Simulation summary

compound & symmetry & system & method & result \\
\hline
KSrBi2 & P4/mmm & (102) surface & r2SCAN & E_surf 0.30 J m⁻² \\
LaMn2B6 & Immm & - & r2SCAN & maximum atomic magnetic moment μ_max 2.22 μB; magnetization 0.00 T; absolute value of the spin polarization at EF 0.00 %; magnetic energy difference ΔE = E_other − EFM (lowest-energy other order) -130 meV per magnetic atom \\
Ag₈V₇ReF₄₈ & R3̄, no. 148 & - & r2SCAN & shear modulus 7 GPa; E-modulus 18 GPa \\
Mg₂₇TeSe₂₆ & Fm3̄m, no. 225 & - & r²SCANh & magnetic moment per atom 0.00 μ_B/atom \\